Simulation summary

* tetragonal H3Li2Pd2 in #123: PBEsol with the coupling to phonons electronic specific heat coefficient γ 3.87 mJ/(mol K²)
* Pt3AgIn6 in P-3m1: DFT-PBEsol modulus of elasticity in shear 29 GPa, tensile modulus 79 GPa
* hexagonal TaC (tantalum carbide) in #194: r2SCAN+rVV10 formation energy from the elements -0.7 eV atom⁻¹; vs experiment: TaC (Fm-3m): formation enthalpy = -142 kJ/mol (298 K)
* orthorhombic ordered Hg0.5Zn0.5Te in #33: AMSET without the carriers' screening of phonons (r2SCAN's bands fitted to HSE06's, with spin-orbit coupling) fraction of hole scattering due to polar phonons in the pure crystal at 600 K 95 %, AMSET p-type PF_best/PF_worst at 600 K and the optimal doping for the best axis 1.1, (S²σ)_max for hole doping along the highest-PF axis (AMSET, T = 600 K) 10.4 μW/(cm K²), electrical conductivity σ computed with AMSET for 10¹⁹ cm⁻³ hole doping at 600 K 29 S/cm, hole drift mobility μ computed using AMSET at a carrier density of 10¹⁹ cm⁻³ and 600 K 18 cm2/V·s